Simulation summary

hexagonal Ru3CaB2 (P6/mmm, hexagonal) by PBEsol → net spin moment 0.00 μB/atom
orthorhombic Rh2BeO4 (Pnma, orthorhombic) by r2SCAN → net spin moment 0.00 μB/atom
tetragonal Ir4K2BP3 (P4mm, tetragonal) by PBEsol → net spin moment 0.00 μB/atom
monoclinic TiO5S (Cc, monoclinic) by r2SCAN+rVV10 → net spin moment 0.00 μB/atom